Within DD-PBE0 on HSE06 geometries, the (Al_Hf + V_O) complex in monoclinic hafnium dioxide (charge 0, spin 1/2, on the O site with 3 Hf at a mean 2.08 Å, about C1 symmetry, nucleus: O with 3 Hf at 2.05 to 2.13 Å, 4.51 Å from the atom with the most spin) is found to have an isotropic part of the ¹⁷O hyperfine tensor of -12.4 MHz, a ¹⁷O dipolar hyperfine coupling T (A∥ = a_iso + 2T) of -4.17 MHz, an electric quadrupole interaction constant eQV_zz/h of O-17 of 1.91 MHz and an atomic spin population (Voronoi partitioning) of 0.055 electrons.
Within r2SCAN+rVV10, the reaction (O)2Zr(C5H5)(NMe2)* + H2O → (O)2Zr(C5H5)(OH)* + HNMe2 (co-reactant's ligand exchange; following O-H* + ZrCp(NMe2)3 → O-Zr(C5H5)(NMe2)2* + HNMe2 and then O-H* + O-Zr(C5H5)(NMe2)2* → (O)2Zr(C5H5)(NMe2)* + HNMe2; the grafted Zr is bonded to three O of the surface) on hydroxylated monoclinic ZrO2(-111), with 4.5 bridging OH per nm² (1.33 nm² cell) (remark: not checked against measurements) is found to have an adsorption energy prior to reaction, negative for binding of -1.17 eV, a reaction energy from separated reactants to separated products of -0.38 eV, a reaction energy at the most stable site found, from separated reactants to separated products of -0.66 eV, a reaction energy from separated reactants to adsorbed products, before desorption of -1.71 eV and a desorption energy E_des (gaseous product) of 1.33 eV.
C_i diffusion in cubic nickel monoaluminide (space group Pm-3m, cubic) was studied in RPBE on rescaled r2SCAN geometries (remark: not checked against measurements), where its 3D migration energy barrier E_m without zero-point correction equals 0.38 eV and its E_m for 3D diffusion (incl. r2SCAN ZPE) equals 0.34 eV.
One Kr atom in amorphous SiO2 with one OH group to six Si (modelled as Si36O75H6) was studied in rev-vdW-DF2 on r2SCAN+rVV10 geometries (remark: not checked against measurements; the glass is a bond-switching model), where its 5-cell median of the bottleneck energy on the easiest permeation path through the glass, relative to the permeant in vacuum equals 1.40 eV and its median diffusion barrier over 5 cells (highest point on the lowest-barrier path through the glass, relative to the lowest-energy site) equals 1.73 eV.
Within scalar-relativistic r2SCAN, the magnesium–antimony neutral-atom pair in isolation (lowest potential curve found, separated-atom asymptote set to zero) (remark: not checked against measurements) is found to have an interaction energy ΔE_int at 0.6 Å of 679.3 eV, an interaction energy ΔE_int at 0.7 Å of 423.6 eV, an interaction energy ΔE_int at 0.8 Å of 267.3 eV, an interaction energy ΔE_int at 0.9 Å of 166.7 eV, an interaction energy ΔE_int at 1 Å of 105.6 eV and an interaction energy ΔE_int at 1.1 Å of 68.88 eV.
The reaction O-H* + Ru(C6H6)(chd) → O-Ru(C6H6)(chd·H)* (Ru(C6H6)(chd) = (benzene)(1,3-cyclohexadiene)ruthenium) at a full inhibitor layer of acetic acid (bound by AcOH + OH* → C2H3O2* + H2O; 3.4 per nm²), less one molecule per cell, on amorphous SiO2 with 4.1 OH per nm² (1.45 nm² cell, gas at 10 Pa) was studied in transition-state theory on rev-vdW-DF2//r2SCAN+rVV10 (remark: not checked against measurements; a spectator ligand has slipped on or left its metal; an unconfirmed saddle; one patch of a glass that a learned potential made; the slab has a lower form; with estimated vibrations), where its activation energy of the reaction from the adsorbed state, from the local Arrhenius slope at 250 °C equals 1.54 eV, its log10 of the first-order rate constant for reaction of the adsorbed species, in s⁻¹, at 250 °C equals -2.3, its log10 of the rate constant of the reverse reaction in s⁻¹ at 250 °C equals 9.8 and its log10 of the one-way (forward) rate per site in s⁻¹ at 250 °C, with no reverse reaction equals -10.7.
Within RPBE on r2SCAN geometries, vacancy-mediated migration of Co in cubic niobium(IV) carbide (space group Fm-3m, cubic) (C-site substitutional–vacancy pair, vacancy also on the C site) (remark: the same calculation in r2SCAN missed its lab check; the ideal crystal is unstable in this method) is found to have an activation energy of diffusion at a fixed vacancy concentration of 2.13 eV.
Within scalar-relativistic ωB97M-V, an isolated pair of neutral Au and Hg atoms (lowest electronic state found, classical scattering by the repulsive part of the potential, by centre-of-mass energy) (remark: not checked against measurements) is found to have a momentum-transport cross section for collisions at 100 eV of 6.15 Å², a momentum-transport cross section for collisions at 300 eV of 4.06 Å², a momentum-transport cross section for collisions at 1000 eV of 2.38 Å² and a momentum-transport cross section for collisions at 3000 eV of 1.38 Å².